[PET-OMat-S+D3(BJ) (machine-learned potential)] Hf₃S₅Te in P31m: shear modulus (VRH average) = 25.51 GPa, VRH Young's modulus = 61.22 GPa, elastic stiffness coefficient c11 = 120.0 GPa, elastic stiffness coefficient c12 = 21.22 GPa, elastic stiffness coefficient c13 = 8.53 GPa, elastic stiffness coefficient c33 = 38.12 GPa
[rev-vdW-DF2] ordered InTe₀.₅Se₀.₅ in P2/m: shear modulus (VRH average) = 11.70 GPa, VRH Young's modulus = 30.01 GPa, maximum zone-centre phonon frequency ω_max of the modelled cell = 206.4 1/cm, alloy formation enthalpy from the R3̄m parent compounds InTe and InSe = 8.14 meV/atom, νH = 0.282
[PET-OMat-S (machine-learned potential)] Ti₂MoFe in P4/mmm: shear modulus (VRH average) = 50.45 GPa, VRH Young's modulus = 138.0 GPa, elastic stiffness coefficient c11 = 261.5 GPa, elastic stiffness coefficient c12 = 152.7 GPa, elastic stiffness coefficient c13 = 120.1 GPa, elastic stiffness coefficient c33 = 256.2 GPa
[Stillinger-Weber (force field)] Cd₄HgS₄Se in R3m: shear modulus (VRH average) = 35.45 GPa, VRH Young's modulus = 89.06 GPa, elastic stiffness coefficient c11 = 111.2 GPa, elastic stiffness coefficient c12 = 37.14 GPa, elastic stiffness coefficient c13 = 33.97 GPa, elastic stiffness coefficient c33 = 115.1 GPa